Computed values

formula  space group  method  result
LiPaCS  R-3m  DFT-r2SCAN  electron density of states mass 1.6 m_e; effective density of conduction states at 300 K 5.1e+19 per cm³; distance to the next conduction band 0.62 eV; hole mass 1.2 m_e; hole density of states mass 3.7 m_e; effective density of valence states at 300 K 1.8e+20 per cm³
RbLuF4  Cmcm  DFT-r2SCAN  electron density of states mass 0.57 m_e; effective density of conduction states at 300 K 1.1e+19 per cm³; distance to the next conduction band 1.68 eV; hole mass 34 m_e; hole density of states mass 23 m_e; effective density of valence states at 300 K 2.8e+21 per cm³
KPuO2(CO3)  P6_3/mmc  DFT-r2SCAN  electron density of states mass 14 m_e; effective density of conduction states at 300 K 1.3e+21 per cm³; distance to the next conduction band of its spin 0.00 eV; hole mass 43 m_e; hole density of states mass 30 m_e; effective density of valence states at 300 K 4.1e+21 per cm³
C17H14O  P-1  r2SCAN+rVV10  electron density of states mass 9.5 m_e; effective density of conduction states at 300 K 7.4e+20 per cm³; distance to the next conduction band 0.05 eV; hole mass 21 m_e; hole density of states mass 11 m_e; effective density of valence states at 300 K 9.1e+20 per cm³
La5AgTe8  I-4  r2SCAN+rVV10  electron density of states mass 0.65 m_e; effective density of conduction states at 300 K 1.3e+19 per cm³; distance to the next conduction band 0.15 eV; hole mass 1.3 m_e; hole density of states mass 4.6 m_e; effective density of valence states at 300 K 2.5e+20 per cm³
Lu2CuB4O10  P2_1/c  DFT-r2SCAN  electron density of states mass 10 m_e; effective density of conduction states at 300 K 8.1e+20 per cm³; distance to the next conduction band of its spin 0.00 eV; distance to the conduction bottom of the other spin 3.62 eV; hole mass 40 m_e; hole density of states mass 21 m_e
C12H14N2O4SZn  P-1  r2SCAN+rVV10  electron density of states mass 4.4 m_e; effective density of conduction states at 300 K 2.3e+20 per cm³; distance to the next conduction band 0.05 eV; hole mass 13 m_e; hole density of states mass 11 m_e; effective density of valence states at 300 K 8.7e+20 per cm³
NaTlTiO3  C2/c  DFT-r2SCAN  electron density of states mass 0.74 m_e; effective density of conduction states at 300 K 1.6e+19 per cm³; distance to the next conduction band 0.35 eV; hole mass 1.1 m_e; hole density of states mass 3.2 m_e; effective density of valence states at 300 K 1.4e+20 per cm³
Ba3LuCrS6  R-3c  r2SCAN+rVV10  electron density of states mass 4.7 m_e; effective density of conduction states at 300 K 2.6e+20 per cm³; distance to the next conduction band of its spin 0.00 eV; hole mass 6.9 m_e; hole density of states mass 7.0 m_e; effective density of valence states at 300 K 4.7e+20 per cm³
KMgRhCl6  P312  r2SCAN+rVV10  electron density of states mass 9.1 m_e; effective density of conduction states at 300 K 6.9e+20 per cm³; distance to the next conduction band 0.05 eV; hole mass 9.8 m_e; hole density of states mass 12 m_e; effective density of valence states at 300 K 1e+21 per cm³
RbHgI  P4/nmm  r2SCAN+rVV10  electron density of states mass 0.78 m_e; effective density of conduction states at 300 K 1.7e+19 per cm³; distance to the next conduction band 0.00 eV; hole mass 0.66 m_e; hole density of states mass 1.4 m_e; effective density of valence states at 300 K 4.4e+19 per cm³
ordered SrW0.5Mo0.5O3  P2_1/c  r2SCAN+U  electron density of states mass 4.3 m_e; effective density of conduction states at 300 K 2.2e+20 per cm³; distance to the next conduction band of its spin 0.02 eV; hole mass 2.4 m_e; hole density of states mass 4.1 m_e; effective density of valence states at 300 K 2.1e+20 per cm³